Computed values

## V at the coincidence-lattice interface between Cu(111) and Si-terminated 3C-SiC(111), 0.72 nm² of interface per solute atom, surface cell ratio 13:9, relative rotation 13.9°, residual SiC strain -1.4% / -1.4%
RPBE results
remark: the same calculation in r2SCAN missed its lab check; an idealized interface, with no sites tried inside the SiC; the conductor would break within itself first
free-surface minus interface segregation energy per solute atom (Rice-Wang, negative = embrittling), with the solute on the Cu fracture surface: 0.80 eV

## Ru substituting for Si at the (011) twin boundary in C54 TiSi2, one solute atom per 1.13 nm², with a the shortest axis and c the longest
DFT (r2SCAN) results
remark: not checked against measurements; the fracture surfaces are metastable
Rice-Wang change in work of separation per solute atom, solute at its most stable site on either fracture surface (negative if embrittling): -1.00 eV
solute-induced change in work of separation, with the solute at its most stable site on either fracture surface: -0.14 J m⁻²
surface binding energy of the solute with respect to a substitutional site in bulk TiSi₂, most stable site on either fracture surface, negative for binding: -1.61 eV

## Ti on the Si site at the (103)[010] symmetric tilt grain boundary in C11b WSi₂, one impurity atom per 1.00 nm²
DFT (PBEsol) results
remark: not checked against measurements
Rice-Wang change in work of separation per solute atom, solute at its most stable site on either fracture surface (negative if embrittling): 0.08 eV

## H segregated to the coincidence interface between Cu(111) and N-terminated wurtzite AlN(000-1), 0.72 nm² of interface per solute atom, surface cell ratio 13:9, relative rotation 13.9°, residual AlN strain -2.2% / -2.2%
DFT (PBEsol) results
remark: the same calculation in r2SCAN missed its lab check; an idealized interface, with no sites tried inside the AlN; the cell's two interfaces act on each other across the thin layer; the fracture surfaces are metastable; the conductor would break within itself first; includes a transfer of charge that parted faces wouldn't have
Rice-Wang embrittlement energy per solute atom, signed negative for embrittlers and positive for cohesion enhancers, solute ending up on the AlN fracture surface: -2.20 eV

## Ti at the Σ5 (001) twist boundary in face-centred cubic Al, one impurity atom per 0.80 nm²
DFT (r2SCAN) results
remark: only its sign was checked against measurements; may depend on the cell's size
Rice-Wang change in work of separation per solute atom, solute at its most stable site on either fracture surface (negative if embrittling): 0.27 eV
solute-induced change in work of separation, with the solute at its most stable site on either fracture surface: 0.05 J m⁻²

## Al substituting for Si at the coincidence interface of tetragonal MoSi₂(110) with Ru(0001), interfacial solute density of one atom per 1.24 nm², 7:19 surface cells in coincidence at 4.2°, ruthenium layer strained by 1.6% and 1.3%
DFT (PBEsol) results
remark: the same calculation in r2SCAN missed its lab check; an idealized interface, with no sites tried inside the Ru; the conductor would break within itself first
Rice-Wang embrittlement energy per solute atom, signed negative for embrittlers and positive for cohesion enhancers, solute ending up on the MoSi₂ fracture surface: -0.15 eV

## substitutional P on the Sc site at the Al₃Sc(111)/Ti(0001) coincidence interface, interfacial solute density of one atom per 0.87 nm², 1:4 surface cells in coincidence at 0°, titanium layer strained by -1.6% and -1.6%
RPBE results
remark: the same calculation in r2SCAN missed its lab check; an idealized interface, with no sites tried inside the Ti; the conductor would break within itself first
Rice-Wang embrittlement energy per solute atom, signed negative for embrittlers and positive for cohesion enhancers, solute ending up on the Al₃Sc fracture surface: 0.99 eV

## B substituting for Si at the coincidence interface of tetragonal WSi2(110) with Si-terminated 3C-SiC(111), one solute atom per 0.71 nm², matched at 4:9 surface cells, rotated by 0.2°, SiC strained by -1.7% and -2.5%
DFT (PBEsol) results
remark: the same calculation in r2SCAN missed its lab check; an idealized interface, with no sites tried inside the SiC; includes a transfer of charge that parted faces wouldn't have
Rice-Wang embrittlement energy per solute atom, signed negative for embrittlers and positive for cohesion enhancers, solute ending up on the SiC fracture surface: -1.04 eV

## Mo on an interfacial Si site (coincidence interface, Si-terminated CoSi₂(111) / β-Si₃N₄(0001)), 0.49 nm² of interface per solute atom, surface cell ratio 4:1, relative rotation 0°, residual Si₃N₄ strain -1.2% / -1.2%
RPBE results
remark: the same calculation in r2SCAN missed its lab check; an idealized interface, with no sites tried inside the Si3N4; depends on the coverage, as the cell is narrow; the fracture surfaces are metastable
Rice-Wang embrittlement energy per solute atom, signed negative for embrittlers and positive for cohesion enhancers, solute ending up on the CoSi₂ fracture surface: -0.25 eV

## Bi at the Σ5 (310)[001] symmetric tilt grain boundary in bcc Mo, one solute atom per 0.78 nm²
RPBE results
remark: only its sign in r2SCAN was checked against measurements
free-surface minus interface segregation energy per solute atom (Rice-Wang, negative = embrittling), with the solute at its as-cleaved surface site: -3.27 eV

## B at the Σ13 (320)[001] symmetric tilt grain boundary in fcc Cu, one solute atom per 0.69 nm²
RPBE results
remark: only its sign in r2SCAN was checked against measurements
Rice-Wang change in work of separation per solute atom, solute at its most stable site on either fracture surface (negative if embrittling): 0.53 eV

## N at the Σ5 (001) twist boundary in face-centred cubic Ir, one impurity atom per 0.74 nm²
RPBE results
remark: only its sign in r2SCAN was checked against measurements
Rice-Wang change in work of separation per solute atom, solute at its most stable site on either fracture surface (negative if embrittling): -1.43 eV

## Al at the Ru(0001)/N-terminated WC-type TaN(0001) coincidence interface, 1.01 nm² of interface per solute atom, surface cell ratio 16:13, relative rotation 13.9°, residual TaN strain 2.2% / 2.2%
RPBE results
remark: the same calculation in r2SCAN missed its lab check; an idealized interface, with no sites tried inside the TaN; the fracture surfaces are metastable
Rice-Wang embrittlement energy per solute atom, signed negative for embrittlers and positive for cohesion enhancers, solute ending up on the TaN fracture surface: 0.09 eV

## W at the coincidence interface of Cu(111) with Ru(0001), one solute atom per 0.72 nm², matched at 13:12 surface cells, rotated by 16.1°, Ru strained by -2.7% and -2.7%
DFT (PBEsol) results
remark: the same calculation in r2SCAN missed its lab check; an idealized interface, with no sites tried inside the Ru; the conductor would break within itself first
free-surface minus interface segregation energy per solute atom (Rice-Wang, negative = embrittling), with the solute on the Ru fracture surface: 1.14 eV

## Cu_Al at the Σ5 (210)[001] STGB of CsCl-type RuAl, one impurity atom per 1.19 nm²
DFT (PBEsol) results
remark: not checked against measurements
Rice-Wang change in work of separation per solute atom, solute at its most stable site on either fracture surface (negative if embrittling): -0.06 eV

## Hf-segregated Mo(001)/TiN(001) coincidence interface, 0.79 nm² of interface per solute atom, surface cell ratio 8:9, relative rotation 45°, residual TiN strain -0.7% / -0.7%
DFT (PBEsol) results
remark: the same calculation in r2SCAN missed its lab check; an idealized interface, with no sites tried inside the TiN
Rice-Wang embrittlement energy per solute atom, signed negative for embrittlers and positive for cohesion enhancers, solute ending up on the TiN fracture surface: 4.67 eV